Calculated properties

crystal; symmetry; theory; lowest optical phonon at the zone centre (negative if imaginary) [cm⁻¹]
alpha-lithia; -; DFT-PBEsol; 450.5
TiPtPd₂; No. 123; MACE-MPA-0 (machine-learned potential); 127.9